First-principles data

We ran PBEsol (partly with r2SCAN force constants) + T-matrix and Boltzmann transport on a Ni substitutional on In (Ni(In)) in cubic indium oxide (S6-symmetric In site, charge -1, 2 unpaired electrons, no free-carrier scattering) (remark: the same calculation in r2SCAN missed its lab check on dopants that give free carriers; the defect's scattering is probably a little low; leaves out scattering by the defect's spin or reorientation) and found that its threshold defect concentration (lowering the lattice thermal conductivity at 300 K by 10%) is 2.9e+20 cm⁻³.

We ran HSE06 (partly with r2SCAN force constants) + T-matrix and Boltzmann transport on a vanadium substitutional on In in indium gallium zinc oxide (R3m) (ordered model, charge +2, no free-carrier scattering, averaged over directions) (remark: the same calculation in r2SCAN missed its lab check on dopants that give free carriers; the defect's scattering is probably a little low; the change in the bonds probably reaches beyond the atoms calculated; the real, disordered material conducts heat much less well) and found that its threshold defect concentration (lowering the lattice thermal conductivity at 300 K by 50%) is 3.8e+20 cm⁻³.

When Fe on Zn's site in ZnTe (F-43m) (neutral, 4 unpaired electrons) is calculated with r2SCAN + T-matrix and Boltzmann transport (remark: this method missed its lab check; leaves out scattering by the defect's spin or reorientation), the threshold defect concentration (lowering the lattice thermal conductivity at 300 K by 10%) is 1.9e+20 cm⁻³.

When a Ti substitutional on Mg (Ti(Mg)) in magnesium oxide (charge +1, 1 unpaired electron, no free-carrier scattering) is calculated with r2SCAN + T-matrix and Boltzmann transport (remark: this method missed its lab check on dopants that give free carriers; the defect's scattering is probably a little low; leaves out scattering by the defect's spin or reorientation), the threshold defect concentration (lowering the lattice thermal conductivity at 300 K by 10%) is 9.2e+19 cm⁻³.

We ran r2SCAN + T-matrix and Boltzmann transport on substitutional La (La(C)) in cubic diamond (carbon) (neutral, 1 unpaired electron) (remark: this method missed its lab check; leaves out scattering by the defect's spin or reorientation; rough, as its electronic state depends on the k-points; the force constants are rough) and found that its threshold defect concentration (lowering the lattice thermal conductivity at 300 K by 10%) is 1e+18 cm⁻³ and its threshold defect concentration (lowering the lattice thermal conductivity at 300 K by 50%) is 1.3e+19 cm⁻³.

When La on In's site in wurtzite InN (P63mc) (neutral, averaged over directions) is calculated with PBEsol (partly with r2SCAN force constants) + T-matrix and Boltzmann transport (remark: the same calculation in r2SCAN missed its lab check; the host's gap nearly or wholly closes in this functional), the threshold defect concentration (lowering the lattice thermal conductivity at 300 K by 10%) is 9.3e+18 cm⁻³ and the threshold defect concentration (lowering the lattice thermal conductivity at 300 K by 50%) is 1.5e+20 cm⁻³.

When La on C's site in 4H-SiC (P63mc) (4H polytype, hexagonal (h) C site, charge +2, 1 unpaired electron, La relaxed off the site, no free-carrier scattering, averaged over directions) is calculated with PBEsol (partly with r2SCAN force constants) + T-matrix and Boltzmann transport (remark: the same calculation in r2SCAN missed its lab check on dopants that give free carriers; the defect's scattering is probably a little low; leaves out scattering by the defect's spin or reorientation; from a small supercell, whose images affect the defect strongly; sensitive to a small gap between the defect's levels), the threshold defect concentration (lowering the lattice thermal conductivity at 300 K by 10%) is 9.9e+17 cm⁻³ and the threshold defect concentration (lowering the lattice thermal conductivity at 300 K by 50%) is 1.8e+19 cm⁻³.

When a Ni substitutional on In (Ni(In)) in indium arsenide (neutral, 3 unpaired electrons) is calculated with PBEsol (partly with r2SCAN force constants) + T-matrix and Boltzmann transport (remark: the same calculation in r2SCAN missed its lab check; leaves out scattering by the defect's spin or reorientation; the change in the bonds probably reaches beyond the atoms calculated; from a small supercell, whose images affect the defect strongly; the host's gap nearly or wholly closes in this functional; sensitive to a small gap between the defect's levels), the threshold defect concentration (lowering the lattice thermal conductivity at 300 K by 10%) is 1.6e+19 cm⁻³ and the threshold defect concentration (lowering the lattice thermal conductivity at 300 K by 50%) is 2.5e+20 cm⁻³.

When Cr on Hf's site in monoclinic HfO2 (P21/c) (charge -1, 3 unpaired electrons, no free-carrier scattering, averaged over directions) is calculated with r2SCAN + T-matrix and Boltzmann transport (remark: this method missed its lab check on dopants that give free carriers; the defect's scattering is probably a little low; leaves out scattering by the defect's spin or reorientation; the host's anharmonic force constants fit less well than usual), the threshold defect concentration (lowering the lattice thermal conductivity at 300 K by 10%) is 1.1e+20 cm⁻³.

When a Br substitutional on O (Br(O)) in zinc oxide (charge +1, no free-carrier scattering, averaged over directions) is calculated with r2SCAN + T-matrix and Boltzmann transport (remark: this method missed its lab check on dopants that give free carriers; the defect's scattering is probably a little low), the threshold defect concentration (lowering the lattice thermal conductivity at 300 K by 10%) is 1.2e+19 cm⁻³ and the threshold defect concentration (lowering the lattice thermal conductivity at 300 K by 50%) is 2.1e+20 cm⁻³.

We ran PBEsol (partly with r2SCAN force constants) + T-matrix and Boltzmann transport on an O substitutional on Ge (O(Ge)) in zinc blende GeSi (F-43m) (ordered model, charge -1, 1 unpaired electron, O relaxed off the site, like an interstitial beside a vacancy, no free-carrier scattering) (remark: the same calculation in r2SCAN missed its lab check on dopants that give free carriers; leaves out scattering by the defect's spin or reorientation; from a small supercell, whose images affect the defect strongly; the real, disordered material conducts heat much less well; rough, as an atom is too loosely held to be harmonic; the force constants are rough) and found that its threshold defect concentration (lowering the lattice thermal conductivity at 300 K by 10%) is 8.9e+17 cm⁻³ and its threshold defect concentration (lowering the lattice thermal conductivity at 300 K by 50%) is 1.8e+19 cm⁻³.

When a Na substitutional on B (Na(B)) in cubic boron arsenide (charge -2, Na relaxed off the site, like an interstitial beside a vacancy, no free-carrier scattering) is calculated with r2SCAN + T-matrix and Boltzmann transport (remark: this method missed its lab check on dopants that give free carriers), the threshold defect concentration (lowering the lattice thermal conductivity at 300 K by 10%) is 2.7e+17 cm⁻³ and the threshold defect concentration (lowering the lattice thermal conductivity at 300 K by 50%) is 2.7e+18 cm⁻³.

When a Sb substitutional on Se (Sb(Se)) in zinc selenide (charge -1, no free-carrier scattering) is calculated with PBEsol (partly with r2SCAN force constants) + T-matrix and Boltzmann transport (remark: the same calculation in r2SCAN missed its lab check on dopants that give free carriers; the defect's scattering is probably a little low; the change in the bonds probably reaches beyond the atoms calculated), the threshold defect concentration (lowering the lattice thermal conductivity at 300 K by 10%) is 6.6e+19 cm⁻³.

When a Fe interstitial (Fe(i)) in c-boron nitride (charge -1, 1 unpaired electron, no free-carrier scattering) is calculated with PBEsol (partly with r2SCAN force constants) + T-matrix and Boltzmann transport (remark: the same calculation in r2SCAN missed its lab check on dopants that give free carriers; the defect's scattering is probably a little low; leaves out scattering by the defect's spin or reorientation; may not be converged in the phonon mesh; from a small supercell, whose images affect the defect strongly; sensitive to a small gap between the defect's levels), the threshold defect concentration (lowering the lattice thermal conductivity at 300 K by 10%) is 1.9e+18 cm⁻³ and the threshold defect concentration (lowering the lattice thermal conductivity at 300 K by 50%) is 2.3e+19 cm⁻³.

When an Au substitutional on Ga (Au(Ga)) in monoclinic gallium oxide (octahedral Ga site, neutral, averaged over directions) is calculated with HSE06 (partly with r2SCAN force constants) + T-matrix and Boltzmann transport (remark: the same calculation in r2SCAN missed its lab check), the threshold defect concentration (lowering the lattice thermal conductivity at 300 K by 10%) is 4.5e+19 cm⁻³ and the threshold defect concentration (lowering the lattice thermal conductivity at 300 K by 50%) is 7.5e+20 cm⁻³.